Calculated properties

- La₂O₃(0001) (hexagonal phase, clean surface), Cl atom (bonded to 3 La of the surface) of reacted Si2Cl6 (split into Cl4Si2 (on La and O) and 2 × Cl (on La)), areal coverage of 0.83 per square nanometer: r2SCAN on r2SCAN+rVV10 geometries (remark: other products may be lower; a little less sure, as it converged slowly) net Bader charge of the core-ionized chlorine atom, core-hole charge included -0.01 e, Bader electrons gained by the adsorbate upon core-hole creation (overestimates the charge transfer) 0.16
- bare monoclinic HfO2(-111), Cl atom (in Cl3Ti; bonded to Ti, and to 2 Hf of the surface) of the adsorbed product of the step TiCl3* → TiCl2* + Cl* (earlier: TiCl4 dissociates at its bond to Cl), coverage 0.76 per nm²: r2SCAN on r2SCAN+rVV10 geometries (remark: the product may have lower forms) initial-state Bader charge of Cl (no core hole) -0.72 e, net Bader charge of the core-ionized chlorine atom, core-hole charge included 0.00 e, Bader electrons gained by the adsorbate upon core-hole creation (overestimates the charge transfer) 0.20
- Si₀.₅Ge₀.₅(100) surface with OH bound to the Si atom and H to the Ge atom of each dimer, on alternating sides of the row, Cl atom (bonded to B; one of 3 alike) of intact adsorbed BCl3, areal coverage of 0.82 per square nanometer: r2SCAN on r2SCAN+rVV10 geometries (remark: one random arrangement of the alloy) initial-state Bader charge of Cl (no core hole) -0.73 e, net Bader charge of the core-ionized chlorine atom, core-hole charge included 0.00 e, Bader electrons gained by the adsorbate upon core-hole creation (overestimates the charge transfer) 0.13, difference between the highest and lowest initial-state Cl 2p3/2 shifts of like atoms 0.12 eV